DFT results

compound	system	functional	remark	infrared band strength per cell for out-of-plane polarisation [km/mol]
alpha-cristobalite SiO2 (101) surface carrying 4.9 × 10¹⁴ single silanols/cm²	band of the Si-O stretch of OH bonded to Si (the higher in wavenumber of 2 such; one mode per cell) at the reacting site before the step O-Hf(C5H5)(NMe2)2* → O-HfH(C5H5)(NMe2)* + MeN=CH2 (earlier: HfCp(NMe2)3 binds at O-H and loses NMe2 as HNMe2), cell area 1.6 nm²	rev-vdW-DF2	not checked against measurements	57
bare molybdenum (110) substrate	band of the scissor of CH2 bonded to C and three Mo (one mode per cell) at the reacting site after the step ZnEt2 → ZnEt* + Et*, cell area 1.1 nm²	rev-vdW-DF2	not checked against measurements; the product may have lower forms	0.9